Calculated properties

| formula | symmetry | system | theory | remark | result |
|---|---|---|---|---|---|
| amorphous In-Ga-Zn oxide (In:Ga:Zn = 3:1:1) | - | In atom (bonded to 6 O at 2.12 to 2.30 Å), defect-free, quenched sample 8 | r2SCAN | such values missed their lab check, which had only other elements; a learned potential made the glass | ¹¹⁵In quadrupole coupling C_Q (eQV_zz/h) 222 MHz; asymmetry ηQ of the quadrupole coupling tensor 0.42 |
| monoclinic Ga2O3 | - | defect pair of lithium substituting for gallium and fluorine substituting for oxygen, charge -1, on the O site with 3 Ga at 1.84 to 1.94 Å and the Ga site with 4 O at 1.84 to 1.87 Å, atom: F with 1 Li at 1.98 Å, 2 Ga at 2.01 Å and 1 O at 2.56 Å, part of the defect | r2SCAN ΔSCF | such values missed their lab check, which had only other elements | F 1s BE shift referenced to the fluorine-on-oxygen defect with charge +1 -1.38 eV; initial-state contribution to the F 1s core-level shift relative to substitutional F on the O site in charge state +1 -1.56 eV; final-state contribution to the F 1s core-level shift relative to F on the O site in charge state +1 0.18 eV |
| wurtzite AlN with Zn on 12.5% of the cation sites and Sn on 12.5% of the cation sites | - | stress-free, one quasi-random Al36Zn6Sn6N48 cell, uniform polarization reversal through the layered hexagonal structure | r2SCAN | the same calculation in r2SCAN+rVV10 missed its lab check; real films switch at far lower fields | intrinsic coercive field from the maximum slope of the switching path, forward 31.5 MV/cm; theoretical intrinsic coercivity from the steepest slope of the polarization-reversal path, backward 30.6 MV/cm |
| N on O's site near the interface of Al2SiO5 on GaN(0001) | - | 0.8 Å into the amorphous Al2SiO5 from interface 1, the Ga face, (0001), of GaN against Al2SiO5, at a site bonded to 2 Al + 1 Ga | HSE06 | one site in one model; this method missed its lab check | ε(0/-1) − E_VBM, GaN 2.15 eV; distance below the GaN CBM of the Fermi level at which charge states 0 and -1 have equal formation energy 1.06 eV; (0/-1) charge transition level above the VBM of amorphous Al2SiO5 2.94 eV; E_CBM(a-Al2SiO5) − ε(0/-1) 2.77 eV |
| gallium zinc oxide (amorphous, 1 Ga per 2 Zn) | - | O atom (bonded to 1 Ga and 3 Zn; 3.29 Å from the defect) at an O vacancy (charge +2; the missing O was bonded to 2 Ga and 2 Zn; nearest metals Zn at 2.1 Å, Ga at 2.2 Å, Ga at 2.5 Å, Zn at 2.6 Å and Zn at 3.1 Å) | r2SCAN | such values missed their lab check; a learned potential made the glass; includes a lasting rearrangement of the glass | C_Q(¹⁷O) 3.12 MHz; asymmetry ηQ of the quadrupole coupling tensor 0.54 |
| amorphous oxide with a metal composition of In:Ga:Zn = 1:3:6 | - | Ga atom (bonded to 4 O; 3.57 Å from the defect) at interstitial H (charge -1; as H on metal; nearest metals In at 1.8 Å, Zn at 1.9 Å, Zn at 2.5 Å, Zn at 3.0 Å and Zn at 3.0 Å) | LAK on r2SCAN geometries | such values missed their lab check; a learned potential made the glass; usually not the lowest form at this charge | ⁷¹Ga quadrupolar coupling constant C_Q -13.9 MHz |
| Ru2Al3 | I4/mmm | Ti on Al's site, the lowest of the inequivalent sites, rich limits set by the pure elements or spontaneous vacancies, ignoring other compounds | RPBE on r2SCAN geometries | not checked against measurements | Ti impurity formation energy in the Ru-rich limit, referenced to bulk Ti -1.53 eV; Ti impurity formation energy in the Al-rich limit, referenced to bulk Ti -0.40 eV |
| theta-NTa | P-6m2 | defect pair of a vacancy on the tantalum sublattice and rhenium substituting for tantalum, at the energy minimum of the migration path | r2SCAN | not checked against measurements | local magnetic moment on the solute atom 0.0 μ_B; change in total magnetic moment due to the defect 0.2 μ_B |
| GaN (gallium nitride) | - | defect pair of a vacancy on the nitrogen sublattice and zinc substituting for gallium, charge +1, spin 1/2, about Cs symmetry, nucleus: N with 4 Ga at 1.90 to 1.98 Å, 1.9 Å from the atom with the most spin, mean of 2 alike | HSE06 | this charge is never the stable one | ¹⁴N Fermi contact hyperfine constant 5.93 MHz; nitrogen-14 anisotropic hyperfine parameter (A∥ − a)/2 1.70 MHz; ¹⁴N nuclear quadrupole coupling constant 0.55 MHz; asymmetry of the EFG tensor 0.50; site spin magnetisation (Voronoi-cell integration) 0.034 electrons; PAW-sphere s spin population of the atom 0.002 electrons |
| NbC (niobium carbide) | Fm-3m | rhenium diffusion by exchange with a vacancy, on the Nb sublattice, in a pair with one Nb vacancy | r2SCAN | this method missed its lab check | Ea for diffusion at constant cv 4.06 eV |
| the reaction Al(C2H5)2(acac)* → Al(C2H5)(acac)* + C2H5* on Al/Ru-terminated RuAl(110) | - | acac: acetylacetonate | optB88-vdW//rev-vdW-DF2 | this method puts whole depositions too far uphill | ΔE of reaction with adsorbates at infinite separation -0.15 eV |
| O_i near the a-ZrO2/a-Al2O3 interface | - | 0.2 Å into amorphous Al2O3 from interface 2, bonded to 1 Al + 1 O + 2 Zr at charge 0 and to 2 Al + 1 Zr at charge -2 | HSE06 | one site in one model | net spin moment of the cell at charge 0 0.00 μ_B; shortest bond distance from the O atom, to a neighboring O, charge state 0 1.443 angstrom; atomic charge of O in the intrinsic atomic orbital basis, charge state 0 -0.42 e |
| dissociation of WOF* into WF* and O* on the Si-terminated (112) surface of tetragonal WSi2 precovered with 9.6 O atoms/nm² | - | 1.24 nm² surface supercell | RPBE//rev-vdW-DF2 | this method puts whole depositions too far uphill; the surface itself rearranges; the layer rearranges into a higher form than its reference, and a lower one may exist; the layer rearranges into a lower form than its reference; an adsorbed state may be short-lived; the layer has a lower arrangement that the search missed; the search may have missed a lower arrangement of the layer; may include a further rebuilding of the surface | ΔE of reaction with adsorbates at infinite separation 0.09 eV |
| reaction CH3C(CH2)CH3* → CH3C(CH)CH3* + H* on Al-terminated D023-ZrAl3(110) | - | - | optB88-vdW//rev-vdW-DF2 | not checked against measurements | ΔE of reaction with adsorbates at infinite separation 0.10 eV |
| H2O2-mediated oxidation of the silicon model compound SiH(SiH3)2–H at the Si–H bond in aqueous solution | - | multistep oxidation in 1 M etchant with 4 extra explicit solvent waters | ωB97M-V/C-PCM//B3LYP-D4 | this method missed its lab check; the change with temperature is unreliable | common logarithm of the transition-state theory (TST) rate per bond per second in 1 molar etchant at 80 °C -10.2 |
| cyclo[C(CH3)N(CH3)SiH2N(CH3)] adsorbed on Ni/Si-terminated NiSi(010) (axes b < a < c) | - | - | optB88-vdW//rev-vdW-DF2 | the same calculation in rev-vdW-DF2 missed its lab check | formation energy w.r.t. CH4(g) + NH3(g) + SiH4(g) + H2(g) 1.86 eV |
| cubic O3Sc2 | Ia-3 | defect pair of nitrogen substituting for oxygen and aluminum substituting for scandium, charge +4, C1 symmetry, further mode above the host's phonon bands: the only one, largest on an O with 4 Sc as neighbours | r2SCAN | - | harmonic vibrational frequency 721 1/cm |
| vacuum-separated ZrO2 (101) slab containing 6 cation planes and constructed from the tetragonal structure (space group P42/nmc) | - | indexed on a 3.6 × 3.6 × 5.2 Å cell, with 2 H2O taken up on each face, doped with 1 Sr for Zr and 1 O vacancy per 45 Å² cell, dopants in the outermost cation layer | PBEsol on r2SCAN+rVV10 geometries | not checked against measurements | solution energy relative to rock-salt SrO and monoclinic ZrO2 -1.450 eV per Sr |
| GaF3 + SiHCl3 → Ga(SiCl3)F2 + HF (silylation, gas phase) | - | - | ωB97X-D3(BJ) | - | ΔS_rxn at 298 K and 1 bar -7.7 J/(mol K); ΣZPE(products) − ΣZPE(reactants) -1.8 kJ/mol |
| bare (0001) surface of β-Si3N4 in a reconstructed form | - | one impact of a neutral 5 eV H atom, normal incidence, aimed 0.1 Å from the highest Si atom, along a line passing 0.10 Å from Si 0.6 Å below the top and 1.66 Å from N at the top, slab at 0 K | PBEsol molecular dynamics | not checked against measurements; one trajectory, not a mean | maximum depth d_max of H below the topmost host atom (negative above it) -0.39 angstrom; maximum recoil energy of any slab atom 0.41 eV |
| the reaction Co(CH3CH(CH2)CH3)(tmeda)Cl* → Co(tmeda)Cl* + CH3CH(CH2)CH3* on Al/Co-terminated CoAl(110) | - | tmeda: tetramethylethylenediamine | r2SCAN+rVV10//rev-vdW-DF2 | the same calculation in rev-vdW-DF2 missed its lab check; a bond is so stretched that an adsorbate may be little more than its pieces; the energy of spin polarization is rev-vdW-DF2's; may be too high, as its change with spin is borrowed; no saddle was found on the path; the slab's lower magnetic state isn't used; further bonds break past the saddle | proposed-path barrier height above the adsorbed initial state 0.04 eV |
| wurtzite AlN | P63mc | Ce on Al's site, neutral, 1 unpaired electron | r2SCAN | - | shortest Ce–N distance around Ce (×3) 2.22 angstrom; Ce–N stretching force constant for the 3 nearest N neighbors 10.2 eV/Å²; interatomic distance r(Ce–N) to the 4th closest N atom 2.29 angstrom; bond-stretching force constant k between Ce and its 4th closest N atom 8.1 eV/Å² |
| α-cristobalite SiO2(101) with 4.9 single silanols per nm² | - | reaction O-H* + BCl3 + H2O → O-BCl2* + HCl + H2O (first ligand exchange), 1.63 nm² cell | RPBE//r2SCAN+rVV10 | not checked against measurements | co-adsorption energy, both molecules, before reaction (negative = bound) -0.24 eV; reaction energy from separated reactants to separated products -0.31 eV; ΔE_rxn (separated reactants → separated products, best site found) -0.25 eV; ΔE (separated reactants → adsorbed products, before desorption) -0.28 eV; ΔE_des of both gas products -0.02 eV |
| amorphous In-Zn oxide (In:Zn = 5:1) | - | In atom (bonded to 5 O; to 6 O without the defect; 3.64 Å from the defect) at an O vacancy holding two H (charge 0; as two H on metals; the missing O was bonded to 3 In; nearest metals In at 1.8 Å, In at 2.2 Å, In at 2.3 Å, In at 3.1 Å and In at 3.3 Å) | LAK on r2SCAN geometries | such values missed their lab check, which had only other elements; a learned potential made the glass; includes a lasting rearrangement of the glass | ¹¹⁵In quadrupole coupling C_Q (eQV_zz/h) 202 MHz |
| gaseous SiCl3(NCO) | - | name: trichloro(isocyanato)silane | binary-encounter-Bethe (BEB) theory on G0W0 levels//ωB97X-D3(BJ) | not checked against measurements | total electron-impact ionization cross section at 12 eV 0.00774 Å²; total electron-impact ionization cross section at 15 eV 1.41 Å²; total electron-impact ionization cross section at 20 eV 5.06 Å²; total electron-impact ionization cross section at 30 eV 10.5 Å²; total electron-impact ionization cross section at 50 eV 15.3 Å²; total electron-impact ionization cross section at 70 eV 16.4 Å² |
| additional lanthanum atom in the amorphous Zn2SiO4 matrix | - | total charge +3, sample mean over the set of cells | r2SCAN | a learned potential made the glass | Bader atomic charge of La at the TS of the hop 2.25 e; total spin magnetic moment at the top of the migration barrier 0.0 μ_B; nearest-neighbor distance of La at the transition state of migration 2.31 angstrom; strain energy of the amorphous host at the migration saddle point 6.87 eV |
| amorphous In-Ga-Zn oxide (In:Ga:Zn = 5:1:3) | - | In atom (bonded to 5 O; to 6 O without the defect; 2.52 Å from the defect) at an O vacancy (charge +2; the missing O was bonded to 2 In and 2 Zn; nearest metals In at 2.1 Å, Zn at 2.4 Å, In at 2.5 Å, Zn at 2.7 Å and Zn at 2.9 Å) | LAK on r2SCAN geometries | such values missed their lab check, which had only other elements; a learned potential made the glass; includes a lasting rearrangement of the glass | ¹¹⁵In quadrupole coupling C_Q (eQV_zz/h) 205 MHz |
| hydroxylated α-Al2O3(1-102), with 4.1 terminal OH and 4.1 bridging OH per nm² | - | C atom (in C5H7O2; bonded to 3 H and C; one of 2 alike) of reacted acetylacetone (enol) (split into C5H7O2 (on Al) and H (on O)), coverage 0.82 per nm² | HSE06 ΔSCF on r2SCAN+rVV10 geometries | not checked against measurements; other products may be lower | core-level shift of C 1s with respect to the C bonded to 3 H and C in gaseous acetylacetone, averaged over 2 such atoms -0.83 eV |
| InP (110) surface, otherwise clean | - | reaction H2(g) + Cl* → H* + HCl(g) (exchange with a surface group; the molecule's H atom bonds to the surface group's Cl atom, and the rest of the molecule stays on the surface) at a surface In atom, H adsorbed on a neighbouring P atom, 1.47 nm² slab cell | rev-vdW-DF2//r2SCAN+rVV10 | not checked against measurements; that state lies past the path's highest saddle | adsorption energy before reaction, E(adsorbed) − E(separated) -0.10 eV |
| Zn on In's site beside a vacancy of Se in free-standing monolayer InSe | - | - | r2SCAN+rVV10 | not checked against measurements | formation energy when neutral (from hcp Zn, solid In and solid Se) 2.95 eV |
| reaction AlCl3* → AlCl2* + Cl* on Al-terminated γ-TiAl(110) precovered with 8.8 CH3 per nm² | - | 1.37 nm² surface supercell | harmonic transition-state theory on RPBE//rev-vdW-DF2 | the layer has a lower arrangement that the search missed; the surface itself rearranges; counts from the reactant's rearranged layer; the search may have missed a lower arrangement of the layer; may include a further rebuilding of the surface; the layer is metastable; any barrier to entering the layer is left out; no saddle, and the path may rise further; may be too fast, as any rise to the separated fragments isn't counted | log10 of the reactive sticking probability at 300 °C, assuming no blocking by the layer -14.1 |
| rutile GeO2 | P4_2/mnm | technetium substituting for germanium, charge 0, spin 3/2, about D2h symmetry, nucleus: Tc with 6 O at 1.97 to 1.98 Å, part of the defect and with the most spin | DD-PBE0 on HSE06 geometries | - | site spin magnetisation (Voronoi-cell integration) 2.379 electrons |